{"compound": "gaseous Co(EtCp)(OH)", "system": "name: (ethylcyclopentadienyl)(hydroxo)cobalt", "method": "ωB97X-D3(BJ)", "Hirshfeld charge on the Co atom [e]": 0.36, "Hirshfeld charge on the ethylcyclopentadienyl ligand [e]": -0.07, "Hirshfeld charge on the hydroxo ligand [e]": -0.29, "Hirshfeld spin population on the Co atom": 2.57, "Hirshfeld spin population on the ethylcyclopentadienyl ligand": 0.26, "Hirshfeld spin population on the hydroxo ligand": 0.17}